InAl7P4As4 (Pm), point defect Te_P (site 2 of 4), 1-in-16 replacement / r²SCAN / lattice parameter along the a axis 6.937 angstrom / cell parameter along the b axis 3.976 angstrom / lattice parameter c 13.08 angstrom / ⟨d⟩ from the doped site to its 4 NNs 2.688 angstrom / relative change in volume per atom 1.145 %